Calculated properties

r2SCAN predicts that La2IrPd (P21/m) has an EFG Vzz (Pd) of 6.65 ×10²¹ V/m², a η of the EFG at Pd of 0.08, a magnitude of CQ(Pd) of 106 MHz and a highest Pd NQR frequency of 31.8 MHz.